DFT results

Ti₂Sn₃SSe₉ in P1, Bi(Se) (site 6 of 9), 1 out of 18
functional: PET-OMAD-S (machine-learned potential)
remark: doubtful: it includes the strain energy of another functional's geometry
substitution energy: 0.14 eV

ScCu4Al in F-43m, neutral Sc-on-Cu antisite, 24-atom cell, from the pure elements
functional: PBEsol
ΔEf: 1.52 eV

K2MnGeF6 in R-3, Ag substituting for Ge, 1 in 4
functional: r²SCAN+rVV10
remark: doubtful: it includes the strain energy of another functional's geometry
substitution energy: 0.62 eV

Zr4Zn2S in C2/m
functional: PET-OMAD-S (machine-learned potential)
heat of formation: -0.68 eV per atom

thortveitite (Sc₂Si₂O₇) in C2/m, Pd(Sc), 1 out of 8
functional: PBEsol+SOC
net spin magnetization integrated over the cell: 0.998 Bohr magnetons
maximum spin magnetic moment on a single atom: 0.597 Bohr magnetons
maximum magnitude of the site-projected orbital moment: 0.149 Bohr magnetons

Ca2CdPSb in Cmc21
functional: r2SCAN
strong-absorption onset (α = 10 μm⁻¹): 2.126 eV
reflectivity at 589 nm: 35.37 %
n(589 nm): 3.877
optical constant k at λ = 589 nm: 0.457
n(193 nm): 1.182
optical constant k at λ = 193 nm: 1.834

Ba₂GeP₂ in P2₁/c, In(Ge), 1 out of 8
functional: SevenNet-0 (machine-learned potential)
substitution energy: 0.33 eV

Mg₂SiO₄ in P3̄m1, Ga(Mg) (site 1 of 2), 1 out of 12
functional: GAM
net spin magnetization integrated over the cell: 1 Bohr magnetons
maximum spin magnetic moment on a single atom: 0.472 Bohr magnetons

SrCaInN in Cmcm, (110) surface, 10.6 Å film
functional: HSE06
WF: 2.62 eV

La2Sc in R32, (10-10) surface, 7.1 Å film
functional: BEEF-vdW
remark: doubtful: it includes the strain energy of another functional's geometry
surface energy γ: 0.89 J m-2

SnPtO₄ in C2/m, free-standing 2D crystal, N = 2 layers
functional: HSE06+D3
CBM depth below vacuum: 4.80 eV

Cd₂Hg₂SSe₃ in Amm2
functional: LAK
me*: 0.05 mₑ

Ir₄Rh₃(101) in I4/mmm, film thickness 8.0 Å
functional: PBEsol
surface energy γ: 3.14 J m-2

Pb4At7I in Cm
functional: rVV10
cell volume per atom: 44.9 Å³ per atom

TiNb2 in I4/mmm, (001) surface, 9.6 Å film
functional: r2SCAN
WF: 3.70 eV

Ca₃Pt₄Ga₂ in C2/m
functional: PBEsol
remark: doubtful
DOS near EF (about ±0.2 eV): 0.475 states/eV per atom